Computed values

Crystal & Space group & System & Theory & Remark & Result \\
\hline
As vacancy near the Al₂O₃/GaAs(001) interface with As termination & - & site 0.7 Å inside GaAs from interface 1, where the upper (001) face of GaAs, terminated by As, meets Al₂O₃, with 2 Al and 2 Ga nearest neighbours & r²SCAN & one site in one model; one charge is only metastable; includes a wider rearrangement of the stack; the defect moves or rebonds away from this site; the carrier is trapped on other atoms nearby; the same calculation in HSE06 missed its lab check & transition level above valence band of GaAs (-1/-2) 1.28 eV \\
bare GaAs(110) & - & etch step *GaF + HF(g) → *GaF-F + H (on 1 As) (HF splitting its H-F bond; once the site has reacted with 1 HF), 1.35 nm² cell & r2SCAN+rVV10 & not checked against measurements; other bonds change too; the product isn't quite the equation's & reaction energy (from the separated reactants to the product) -0.67 eV \\
rhombohedral LAO & R-3c, rhombohedral & calcium–hafnium defect pair (Ca_La–Hf_Al), energetically preferred configuration in each charge state & DD-r2SCAN & rough, as the host's stress is far from linear; not checked against measurements & relaxation volume (charge +1, Fermi level at the valence band top) 14.0 Å³; relaxation volume (charge +1, Fermi level at the conduction band bottom) 12.6 Å³ \\
monoclinic gallium(III) oxide & - & lithium–sulfur defect pair (Li_Ga–S_O), charge -1, spin 1/2, on the Ga site with 4 O at a mean 1.84 Å and the O site with 3 Ga at a mean 1.91 Å, about Cs symmetry, nucleus: Ga with 5 O at 1.94 to 2.13 Å and 1 S at 2.30 Å, 2.3 Å from the atom with the most spin, mean of 2 alike & r2SCAN on HSE06 geometries & this charge is never the stable one & quadrupole coupling eQVzz/h of ⁶⁹Ga -12.0 MHz; net spin on the atom (in its Voronoi cell) -0.005 electrons \\
SiO₂(101) (α-cristobalite) with OCH₃ at 4.9 per nm² & - & one impact of a neutral 25 eV Ar atom, incident along the normal, on a line that passes 2.00 Å from H 1.9 Å above the top and 1.51 Å from H 0.6 Å above the top, slab at 0 K & r2SCAN molecular dynamics & the total energy wasn't well conserved; one trajectory, not a mean & kinetic energy of the atoms that stay (at the run's end, after 312 fs) 4.95 eV; gain in potential energy (at the run's end, after 312 fs) 4.97 eV; energy carried off by the damping that stands for the surrounding solid (at the run's end, after 312 fs) 15.79 eV \\
transition state for the gas-phase protolysis reaction SiF₄ + (CH₃)₃CNH₂ → SiF₃NHC(CH₃)₃ + HF & - & S = 0 pathway & ωB97X-D3(BJ) & - & Si-F distance (breaking bond) 2.16 Å; Si-F Mayer bond order (breaking bond) 0.39; H-N distance (breaking bond) 1.28 Å; H-N Mayer bond order (breaking bond) 0.45; Si-N distance (forming bond) 1.79 Å; Si-N Mayer bond order (forming bond) 0.96 \\
an extra Ca atom in amorphous LaAlO3 & - & charge +2, mean over cells & r²SCAN & not checked against measurements; a learned potential made the glass & barrier to migrate 10 Å from its lowest site 3.22 eV \\
reaction Rh(MeCp)(chd)* → Rh(cyclo[CH2CHCHCHCHCH])(MeCp)* + H* on Rh(211) precovered with 7.3 CO per nm² & - & 1.78 nm² cell, chd: 1,3-cyclohexadiene & RPBE//rev-vdW-DF2 & the barrier may be too low, as DFT didn't follow the whole path & energy of the transition state relative to the gas-phase reactant 1.95 eV \\
Al substituting for Cu at the coincidence interface of Al-terminated θ-CuAl2(001) with N-terminated WC-type TaN(0001) & - & antisite defect on the most open Cu site, 1.08 nm² of interface per antisite atom, 3:15 commensurate surface cells, in-plane rotation 15°, TaN strained 0.1% and -3.7% & r²SCAN & not checked against measurements; an idealized interface, with no sites tried inside the TaN & segregation energy from a substitutional site in bulk CuAl2 (negative if bound) -0.55 eV \\
zinc-blende Si₀.₅Ge₀.₅ & F-43m, cubic & gallium–vacancy defect pair (Ga_Si–V_Ge), atomically ordered alloy, net magnetization 1 μB/cell (q = 0), 2 μB/cell (q = -1) & DD-r2SCAN & the same atoms are lower as another defect; the spin is unsure; such values missed their lab check & relaxation energy (charge 0, from the geometry of charge -1) 0.11 eV; Huang Rhys factor (charge 0, from the geometry of charge -1) 11; effective phonon energy (charge 0, along the 0/-1 configuration coordinate) 9 meV; relaxation energy (charge -1, from the geometry of charge 0) 0.16 eV; Huang Rhys factor (charge -1, from the geometry of charge 0) 14; effective phonon energy (charge -1, along the 0/-1 configuration coordinate) 11 meV \\
protonolysis channel of the gas-phase ZrF₄ + (CH₃)₂NNH₂ reaction leading to Zr(CH₃N(CH₃)NH)F₃ + HF & - & - & r2SCAN-D4//ωB97X-D3(BJ) & the same calculation in ωB97M-V missed its lab check on transition metals' reaction enthalpies & reaction enthalpy at 298 K 56.5 kJ/mol \\
substitutional Re on the Ti site in amorphous Ru₅₀Ti₅₀ & - & mean of the per-site values & RPBE on r2SCAN geometries & not checked against measurements; a learned potential made the glass; only 1 site gave a value & substitution energy (against bulk Re and bulk Ti) 0.99 eV \\